{"formula": "MgCd₆O₇", "sg": "C2/m, No. 12", "xc": "GGA-PBEsol", "⟨dNN⟩ (Cd site, 6-fold coordination) [Å]": 2.346}
{"formula": "spinel zinc aluminum sulfide", "xc": "HSE06@PBE", "computed band gap Eg [eV]": 3.41, "experiment": "band gap = 3.42 eV (spinel)"}
{"formula": "Cs₂VPbCl₆", "sg": "Fm3̄m, No. 225", "case": "with the lattice vectors of Cs₂VPbBr₆", "xc": "GGA-PBE", "magnetic moment [Bohr magnetons per atom]": 0.30}
{"formula": "In₃AlP₃As", "sg": "Aem2, No. 39", "case": "under uniaxial strain of +0.5% in the [010] direction", "xc": "SevenNet-0 (machine-learned potential)", "strain energy per atom [meV/atom]": 0.146, "σ (uniaxial, tension positive) [GPa]": 0.360}
{"formula": "TiSi4C5", "sg": "R3m", "xc": "GGA-PBE", "cell volume per atom [Å^3/atom]": 11.0}
{"formula": "VSnSe₃S", "case": "free-standing 2D crystal", "xc": "GGA-PBE", "E_vac − EF [eV]": 5.46}
{"formula": "CsLaP2O7", "sg": "P4/mmm", "xc": "r²SCAN", "formation energy from the elements [eV/atom]": -2.30}
{"formula": "KLaSn₂O₆", "sg": "Amm2, No. 38", "case": "under biaxial strain of -1% in the (010) plane", "xc": "HSE06@PBE", "computed lowest direct band-gap energy E_dir [eV]": 3.398}
{"formula": "NaAlTe₂", "sg": "I4/mcm, No. 140", "xc": "GGA-PBEsol", "computed band gap Eg [eV]": 1.23}
{"formula": "ordered Ge₀.₁₂₅Si₀.₈₇₅", "sg": "Pmm2, No. 25", "xc": "GGA-PBEsol", "remark": "without LO-TO splitting", "highest optical phonon frequency at Γ [cm^-1]": 501}
{"formula": "Dy₂EuGe₄", "sg": "Cmcm, No. 63", "xc": "PBE+U", "unit-cell parameter a [Å]": 4.170, "unit-cell edge length b [Å]": 10.94, "lattice constant c [Å]": 14.36}
{"formula": "Ti₃PtSi₄", "sg": "Pm, No. 6", "case": "biaxially strained by +2% in the (001) plane, cell otherwise fixed", "xc": "GGA-PBE", "N(E) within ~0.2 eV of EF [states/eV per atom]": 0.653}
{"formula": "KAuSeO₆", "sg": "P312, No. 149", "xc": "GW (G0W0 from PBE)", "computed band gap Eg [eV]": 2.88}
{"formula": "zinc-blende gallium bismide", "xc": "GGA-PBEsol", "N(E) within ~0.2 eV of EF [states/eV per atom]": 0.131}
{"formula": "In₂Al₃P₃As₂", "sg": "R3m, No. 160", "case": "under biaxial strain of +2.4% in the (0001) plane", "xc": "HSE06+D3(BJ)", "computed lowest direct band-gap energy E_dir [eV]": 2.045}
{"formula": "Tl₃Cl₂Br", "sg": "P6̄m2, No. 187", "xc": "GGA-PBEsol", "mh* (harmonic average over directions) [mₑ]": 0.351}
{"formula": "ordered Hf₀.₅Zr₀.₅O₂", "sg": "Pmmn, No. 59", "case": "biaxially strained by -3% in the (001) plane, cell otherwise fixed", "xc": "HSE06@PBE", "computed lowest direct band-gap energy E_dir [eV]": 6.471}
{"formula": "ordered GaTe₀.₅Se₀.₅", "sg": "P6̄m2, No. 187", "case": "under an applied pressure of 1 GPa", "xc": "PET-MAD-S 1.6+D3(BJ) (machine-learned potential)", "wavenumber of the lowest-lying optical phonon at the Brillouin zone centre (negative if imaginary) [cm^-1]": 22.98}
{"formula": "trogtalite (cobalt diselenide)", "case": "uniaxial strain ∥ [111]: +2%, transverse dimensions constant", "xc": "GGA-PBEsol", "N(E) within ~0.4 eV of EF [states/eV per atom]": 0.731, "strain energy per atom [meV/atom]": 4.144, "σ (uniaxial, tension positive) [GPa]": 4.166}
{"formula": "Ru4CuAl5", "sg": "P-6m2", "xc": "LDA", "computed band gap Eg [eV]": 0.00}
{"formula": "ordered Cd₀.₅Zn₀.₅Te", "sg": "P3m1, No. 156", "xc": "LDA", "formation energy from the elements [eV/atom]": -0.38}
{"formula": "Ti4CN2", "sg": "I4/mmm", "xc": "PET-MAD-S 1.6 (machine-learned potential)", "remark": "without LO-TO splitting", "highest optical phonon frequency at Γ [cm^-1]": 704}
{"formula": "ZrMoC₂", "sg": "P4/mmm, No. 123", "case": "under uniaxial strain of +1.5% in the [001] direction", "xc": "PET-OMAD-S (machine-learned potential)", "strain energy per atom [meV/atom]": 4.110, "σ (uniaxial, tension positive) [GPa]": 7.433}
{"formula": "Ca₃Cd", "sg": "Fm3̄m, No. 225", "xc": "PET-OMat-S (machine-learned potential)", "remark": "without LO-TO splitting", "highest optical phonon frequency at Γ [cm^-1]": 174}
{"formula": "CrFe₂Al₃", "sg": "R32, No. 155", "xc": "GGA-PBE", "cell volume per atom [Å^3/atom]": 12.9}
{"formula": "rock-salt HfC", "sg": "Fm-3m", "case": "-3% uniaxial strain along [001]", "xc": "GGA-PBE", "ρ [g/cm^3]": 12.78, "⟨dNN⟩ [Å]": 2.259, "shortest C–neighbor distance in the first coordination shell [Å]": 2.259, "first-shell C bond distance (max.) [Å]": 2.341, "mean ε_trans [%]": 0.536, "experiment": "unstrained HfC (fcc, Fm-3m): density = 12.3 g/cm³"}
{"formula": "LuCN", "sg": "C2/m, No. 12", "xc": "r²SCAN", "formation energy from the elements [eV/atom]": -0.74}
{"formula": "TiNbNO₃", "sg": "P2₁, No. 4", "xc": "HSE06", "computed lowest direct band-gap energy E_dir [eV]": 3.568}
{"formula": "IrCoNi₂Si₄", "sg": "Pm, No. 6", "case": "under biaxial strain of +1.5% in the (001) plane", "xc": "GGA-PBEsol", "first-shell Si bond distance (max.) [Å]": 2.723, "(001) out-of-plane strain [%]": -1.385}
{"formula": "C15 CaPd₂", "sg": "Fd3̄m, No. 227", "xc": "GGA-PBEsol", "unit-cell parameter a [Å]": 7.607, "ρ [g/cm^3]": 7.633, "⟨dNN⟩ [Å]": 2.844, "experiment": "a = 7.665 Å (C15 Cu2Mg type)"}
{"formula": "bcc wolfram", "xc": "r²SCAN", "N(E) within ~0.2 eV of EF [states/eV per atom]": 0.392, "average electron speed at the Fermi level [10⁵ m/s]": 8.737, "G_VRH [GPa]": 158.9, "Hill Young's modulus EH [GPa]": 411.2, "elastic tensor component C11 [GPa]": 570.1, "elastic tensor component C12 [GPa]": 212.9, "experiment": "shear modulus = 150 GPa (soft), Young's modulus = 411 GPa (bcc), C11 = 522.4 GPa (bcc, 298 K), C12 = 203 GPa (cubic, single crystal, 298 K)"}
{"formula": "dihafnium sulfide (Hf₂S)", "sg": "P6₃/mmc, No. 194", "case": "under biaxial strain of -2.4% in the (0001) plane", "xc": "GGA-PBE", "computed band gap Eg [eV]": 0.00}